Simulation summary

ruthenium aluminide (space group Pm-3m), Mg randomly substituted for Ru, c = 2.8/100 per lattice site, or 6% relative to Ru sites only | DFT (PBEsol) | root-mean-square displacement of the atoms from their lattice sites: 0.09 Å | largest principal strain against the perfect crystal at equal volume (in any cell, uncertain by up to 2 points): 0.3 %